We ran r²SCAN on NiFeTa (Imma) and found that its modulus of the Fe atomic spin moment with SO coupling is 2.41 μB.
We ran r²SCAN on NiCoHfSi2 (I-4m2) and found that its C11 is 293 GPa, its C12 is 111 GPa, its C13 is 141 GPa, its C33 is 329 GPa, its C44 is 113 GPa and its C66 is 116 GPa.
We ran r²SCAN on ZnLaCaSi3 (Fmmm) and found that its distance between the nearest zinc and silicon atoms is 2.35 Å, its distance between the nearest lanthanum and silicon atoms is 3.20 Å and its distance between the nearest calcium and zinc atoms is 3.22 Å.
We ran r2SCAN+rVV10 on C30H28N2O4S4 (P-1) and found that its density-of-states mass of conduction electrons is 2.5 mₑ, its NC (300 K) is 9.8e+19 per cm³, its energy difference between the first and second conduction bands is 0.31 eV, its hole eff. mass is 19 mₑ, its hole density-of-states effective mass is 7.8 mₑ and its effective DOS Nv (T = 300 K) is 5.5e+20 per cm³.